First-principles data

rev-vdW-DF2 gives transfer of OH from adsorbed Ru(OH) to the Ru(0001) surface, leaving a Ru adatom a Ru-O separation at the saddle point for the dissociating bond of 3.20 Å, an abs(ν$_{imag}$) at the TS, rigid slab of 65 cm^-1, a net atomic Bader charges summed over the adsorbate in the transition state of -0.48 e and a zero-point energy correction to the forward activation energy of 0.00 eV.